We ran DFT (LDA) on iron-site silver in ε-iron monosilicide (1 in 32) (remark: doubtful: the moment doesn't fit the electron count, so bands are partly filled on this k-mesh) and found that its total spin magnetic moment of the cell is 4.174 μ_B and its largest on-site spin moment is 0.293 μ_B.

When C substituting for N in Li7AuN2 (Cmmm) (1 in 12) is calculated with DFT (r2SCAN), the total spin magnetic moment of the cell is 1 μ_B and the largest on-site spin moment is 0.577 μ_B.

We ran DFT (r2SCAN) on a neutral Co vacancy in Ba2CoReO6 (Fm-3m) (40-atom cell) (remark: not the ground state) and found that its total spin magnetic moment of the cell is 7 μ_B and its largest on-site spin moment is 2.497 μ_B.

When V substituting for Ag in chalcopyrite AgAlSe2 (I-42d) (25% V) is calculated with DD-RSH-CAM, the total spin magnetic moment of the cell is 4 μ_B and the largest on-site spin moment is 3.139 μ_B.

When Bi substituting for Te (site 1 of 3) in Mo4S5Te3 (Pm) (1 in 6) is calculated with BEEF-vdW (remark: doubtful: the moment doesn't fit the electron count, so bands are partly filled on this k-mesh), the total spin magnetic moment of the cell is 0.875 μ_B and the largest on-site spin moment is 0.237 μ_B.

When gallium-site zinc (site 2 of 2) in CaGa4O7 (C2/c) (1 in 8) is calculated with DFT-PBEsol, the total spin magnetic moment of the cell is 1 μ_B and the largest on-site spin moment is 0.213 μ_B.

When magnesium-site bismuth in ordered Mg0.5Cd0.5Te (Pmc2_1) (1 in 8) is calculated with DFT-PBEsol (remark: doubtful: the moment doesn't fit the electron count, so bands are partly filled on this k-mesh), the total spin magnetic moment of the cell is 0.750 μ_B and the largest on-site spin moment is 0.279 μ_B.

We ran DFT (r2SCAN) on aluminum-site tin in AlBaLaS4 (P2_1/m) (1 in 4) and found that its total spin magnetic moment of the cell is 1 μ_B and its largest on-site spin moment is 0.183 μ_B.

We ran hybrid DFT (HSE06) on bismuth-site zinc in Bi2Ge3O9 (P6_3/m) (1 in 4) (remark: doubtful) and found that its total spin magnetic moment of the cell is 1 μ_B.

When a neutral Al vacancy (site 3 of 3) in Ga3Al3P4As2 (Pm) (24-atom cell) is calculated with DFT (LDA) (remark: doubtful), the total spin magnetic moment of the cell is 0.099 μ_B and the largest on-site spin moment is 0.022 μ_B.

We ran DFT (r2SCAN) on a neutral vacancy on the lithium sublattice in ILiNi2O6 (R3) (40-atom cell) and found that its total spin magnetic moment of the cell is 1 μ_B and its largest on-site spin moment is 1.665 μ_B.

When Bi substituting for Sn in antiperovskite Ca3SnO (Pm-3m) (1 in 8) is calculated with DFT (r2SCAN) (remark: doubtful), the total spin magnetic moment of the cell is 0.498 μ_B and the largest on-site spin moment is 0.009 μ_B.

We ran TASK on tantalum-site yttrium in tantalum(V) oxide (Pmmn) (12.5% Y) (remark: doubtful) and found that its total spin magnetic moment of the cell is 0.156 μ_B and its largest on-site spin moment is 0.666 μ_B.

We ran r²SCAN+rVV10 on Co substituting for Cu in Sr2Cu2HfSe5 (C2/m) (16.7% Co) and found that its total spin magnetic moment of the cell is 2 μ_B and its largest on-site spin moment is 1.929 μ_B.

When rhodium-site platinum in BO3Rh (R-3c) (1 in 8) is calculated with DFT-PBEsol, the total spin magnetic moment of the cell is 0.929 μ_B and the largest on-site spin moment is 0.307 μ_B.

When Mg8C8GeN15 (C2/m) (far pair) is calculated with TM, the total spin magnetic moment of the cell is 2 μ_B and the largest on-site spin moment is 0.287 μ_B.

We ran DFT (LDA) on a neutral vacancy on the hydrogen sublattice (site 1 of 5) in KMgH9C2O10 (P-1) (46-atom cell) and found that its total spin magnetic moment of the cell is 1 μ_B and its largest on-site spin moment is 0.297 μ_B.

We ran DFT (r2SCAN) on gallium-site tungsten in rock-salt gallium(III) nitride (Fm-3m) (1 in 16) (remark: doubtful) and found that its total spin magnetic moment of the cell is 2.938 μ_B.

When cadmium-site titanium in cadmium silicon diphosphide chalcopyrite (1 in 10) is calculated with DFT (r2SCAN), the total spin magnetic moment of the cell is 2 μ_B and the largest on-site spin moment is 1.334 μ_B.

When a neutral Y vacancy in Ba2YAuO6 (Fm-3m) (40-atom cell) is calculated with mBEEF, the total spin magnetic moment of the cell is 3 μ_B and the largest on-site spin moment is 0.335 μ_B.

When a neutral boron antisite on the phosphorus site (site 4 of 4) in B3P2Sb (P3m1) (48-atom cell) is calculated with AM05 (remark: doubtful: the moment doesn't fit the electron count, so bands are partly filled on this k-mesh), the total spin magnetic moment of the cell is 0.625 μ_B and the largest on-site spin moment is 0.072 μ_B.

We ran TPSSh on a neutral Pd vacancy in UPd2S4 (C2/c) (28-atom cell) and found that its total spin magnetic moment of the cell is 6 μ_B and its largest on-site spin moment is 1.962 μ_B.

When oxygen-site fluorine in molybdenum(IV) oxide (Fm-3m) (1 in 32) is calculated with r²SCAN-L, the total spin magnetic moment of the cell is 31 μ_B and the largest on-site spin moment is 1.760 μ_B.

We ran DFT-PBEsol on zinc-site antimony (4-fold site) in HfO4Zn2 (Imma) (1 in 8) (remark: doubtful: the moment doesn't fit the electron count, so bands are partly filled on this k-mesh) and found that its total spin magnetic moment of the cell is 0.835 μ_B and its largest on-site spin moment is 0.226 μ_B.